At the PBEsol level, monoclinic GeC₃Si₆ in Cm, #8 shows a theoretical density of 3.252 g/cm^3, a mean NN distance of 1.899 angstrom, a lattice parameter a of 11.40 angstrom, a unit-cell edge length b of 3.334 angstrom, a c lattice constant of 8.465 angstrom and a ∠(a, c) of the conventional cell of 118.4 °.
According to PET-OMAD-S (machine-learned potential), ZrTiC in R3m has a V/N of 15 Å3/atom.